compound; space group; method; lightness (L*); a*; color parameter b*; C*ab
intermetallic Y₃Au₂Zn₃; Cmcm, orthorhombic; DFT (r2SCAN); 82; 0.00; 15; 16
intermetallic CuAl₂; I4₁/amd, tetragonal; DFT (r2SCAN); 89; 0.00; 0.00; 0.00
Ba2RhPtBi4; Amm2; r²SCAN+rVV10; 73; 1; 4; 4
intermetallic Sc₆InAl₅; Immm, orthorhombic; DFT (r2SCAN); 82; -1; 5; 5